We ran DFT-PBEsol on Ti3TaW4 (space group Cmm2, no. 35) and found that its bulk modulus is 217 GPa. We ran DFT (LDA) on a (1 0 0)-oriented surface of Sr2SnSb2 (space group P4/mbm, no. 127) (slab thickness = 12.3 Å) (remark: doubtful) and found that its work function is 3.22 eV. We ran DFT-r2SCAN on a (10-10)-oriented surface of Y2RhGa3 (space group P63/mmc, no. 194) (slab thickness = 4.7 Å) and found that its work function is 2.98 eV. We ran r²SCAN+rVV10 on a neutral Ni-site vacancy (V(Ni)) (11-fold site) in Ni6HfGe4 (space group P-6m2, no. 187) (33-atom host supercell, chemical potentials taken from the elemental phases) and found that its defect formation energy is 1.15 eV. When SnTe2 (space group C2/m) is calculated with HSE03, the density of states within about 0.4 eV of the Fermi level is 0.530 states/eV per atom. When a neutral La vacancy in a sheet of LaH2Cl (72-atom cell) is calculated with HSE12s (remark: doubtful: the cell's symmetry or starting geometry may have kept it from a lower structure), the electron affinity is 4.71 eV. When a neutral H-site vacancy (V(H)) (site 3 of 4) in AgCN4H4 (space group P-1, no. 2) (supercell size: 40 atoms) is calculated with rVV10 (remark: doubtful: differences from other cells or methods may come from unequal k-meshes, smearings or other settings), the largest spin moment on one atom is 0.188 μB. When Sc3MnNi2 (space group P4/mmm, no. 123) is calculated with DFT-PBEsol, the lowest optical phonon at the zone centre (negative if imaginary) is 105.5 cm⁻¹. When a neutral Sb vacancy (6-fold site) in a sheet of ScBiSb2Se6 (20-atom cell) is calculated with DFT (LDA) (remark: doubtful), the work function is 5.73 eV. When a (11-20)-oriented surface of ordered V2In0.5Ga0.5C (space group P-6m2, no. 187) (slab thickness = 5.9 Å) is calculated with DFT-PBEsol, the density of states within about 0.2 eV of the Fermi level is 0.675 states/eV per atom. When In5GaSb6 (space group C2, no. 5) is calculated with MACE-MPA-0 (machine-learned potential), the energy of formation is -0.12 eV per atom. When a neutral Ru-site vacancy (V(Ru)) (next to 4 Co, 4 Ru and 4 Ta) in Ta2Ru3Co3 (space group P4mm, no. 99) (supercell size: 32 atoms) is calculated with DFT-HSE06, the density of states within about 0.4 eV of the Fermi level is 0.617 states/eV per atom. When an ultrathin sheet of TiSTe (space group R-3m, no. 166) (thickness of 3 layers) is calculated with r²SCAN+rVV10 (remark: doubtful), the work function is 4.78 eV. We ran EV93 on a (0 0 1)-oriented surface of Cd3O2Cl2 (space group P21/c, no. 14) (slab thickness = 8.9 Å) and found that its electron affinity is 3.91 eV. We ran DFT-r2SCAN on a Sb dopant on a Ge site (Sb(Ge)) (site 1 of 2) in YGe2NbO8 (space group I-4m2, no. 119) (1 out of 6) and found that its lattice constant a is 6.812 Å, its lattice constant c is 6.344 Å, its mean distance from the doped site to its 4 nearest neighbours is 1.941 Å and its change in volume per atom is 2.824 %. When a (1 0 0)-oriented surface of Pd7InGe2 (space group I4/mmm, no. 139) (slab thickness = 8.0 Å) is calculated with mBEEF (remark: doubtful), the density of states within about 0.2 eV of the Fermi level is 0.309 states/eV per atom. When a (0 0 1)-oriented surface of Ta2Cr (space group I4/mmm, no. 139) (slab thickness = 19.3 Å) is calculated with MACE-MPA-0 (machine-learned potential), the surface energy is 2.62 J/m². When a (001) film of Au2Cu3Al2 (about 13 Å thick (on the ordered crystal's own axes), with Si for the outermost Al) is calculated with HISS, the work function is 5.30 eV. We ran optB88-vdW on Ti2TaGe2 (space group P4/mbm, no. 127) and found that its energy of formation is -0.50 eV per atom. We ran DFT-PBEsol on neutral Al on the Co site (Al(Co)) in RuCoNi2Al4 (space group P4/mmm, no. 123) (supercell size: 32 atoms) and found that its density of states within about 0.4 eV of the Fermi level is 0.410 states/eV per atom, its spin polarisation near the Fermi level is -0.60 %, its net spin moment of the cell is 0.474 μB and its largest spin moment on one atom is 0.130 μB. We ran r²SCAN+D3(BJ) on a neutral native Br interstitial (Br(i)) in AcBr2I (space group Cmcm, no. 63) (24-atom host supercell, chemical potentials taken from the elemental phases) (remark: doubtful) and found that its defect formation energy is 1.57 eV. When an Ir dopant on a Ga site (Ir(Ga)) (site 1 of 2) in 2H ε-GaSe (1 out of 16) is calculated with DD-r²SCANH (remark: doubtful), the net spin moment of the cell is 0.500 μB and the largest spin moment on one atom is 0.282 μB. When a (0 1 0)-oriented surface of BeHg4Te5 (space group Cm, no. 8) (slab thickness = 8.9 Å) is calculated with PET-MAD-S 1.6 (machine-learned potential), the surface energy is 0.19 J/m². We ran DFT-r2SCAN on Sc2FeAu (space group P4/mmm) and found that its lattice constant a is 3.218 Å and its lattice constant c is 6.589 Å.